Calculated properties

We ran PBE on tetragonal TaBe12 (space group I4/mmm) and found that its B_0 is 138 GPa.

When tetragonal Co2CuMo (space group P4/mmm) is calculated with SevenNet-0 (machine-learned potential) (remark: doubtful: it relaxed to a cell whose proportions differ from the given one's by over 8%), the B_0 is 224 GPa.

When trigonal PdAs2O6 (space group P-31m) (fixed NiAs2O6 cell) is calculated with PET-OMat-S (machine-learned potential), the B_0 is 206 GPa.

When TiSiO4 (space group C2) is calculated with MACE-MPA-0 (machine-learned potential), the B_0 is 25 GPa.

When rhombohedral WO2 (space group R3m) is calculated with rev-vdW-DF2, the B_0 is 109 GPa.

We ran PBE on cubic YN (space group Fm-3m) (fixed ScN cell) and found that its B_0 is 397 GPa.

When orthorhombic Sn2ScKO6 (space group Amm2) is calculated with SevenNet-0+D3(BJ) (machine-learned potential), the B_0 is 120 GPa.

When trigonal Zn2MgS2Se (space group P3m1) is calculated with PET-OMat-S+D3(BJ) (machine-learned potential), the B_0 is 65 GPa.